DFT results

compound; space group; functional; activation energy of hydrogen self-diffusion with 2% vacancies on the hydrogen sublattice from molecular dynamics with a DFT-corrected interatomic potential [eV]; log10 H self-diffusivity (or upper limit) in MD simulations with a DFT-corrected force field at T = 600 K and 2% H-site vacancy concentration [cm²/s]; logarithm of the hydrogen ion conductivity (or its upper limit) at 600 K with 2% vacancies on the hydrogen sublattice [log₁₀ of S/cm]
CsMgH3; #166; PET-MAD corrected by r2SCAN, by classical dynamics; 0.47; -7.05; -2.85